compound, system, functional, remark, result
Mo(100) with F at the transition state for inward diffusion, "the most weakly bound atom of an adsorbed layer of 10.1 F atoms/nm² (8 per cell), with the others left on the surface, between its most stable site up to 2.15 Å deep and that 2.15 to 4.3 Å deep", rev-vdW-DF2, -, height of F above the clean surface's top atoms -2.61 Å; distance from F to the nearest Mo 2.02 Å; distance from F to the nearest other F of the layer 5.25 Å; Bader charge of F -0.81 e
transition state for diffusion of F into the Ru/Si-terminated CsCl-type RuSi(110) surface, "1.4 F atoms/nm², between its most stable site on the surface and that up to 2.15 Å deep", rev-vdW-DF2, the saddle leads to a state with a displaced host atom, height of F above the clean surface's top atoms -2.05 Å; distance from F to the nearest Si 1.65 Å; Bader charge of F -0.90 e
atomic F on the Mo/Si-terminated tetragonal MoSi2(110) surface, "the most weakly bound atom of an adsorbed layer of 9.3 F atoms/nm² (5 per cell), with the others left on the surface, most stable site", rev-vdW-DF2, "metastable, as a structure with a displaced host atom lies lower", height of F above the clean surface's top atoms 2.00 Å; distance from F to the nearest Si 1.70 Å; distance from F to the nearest other F of the layer 2.45 Å; Bader charge of F -0.81 e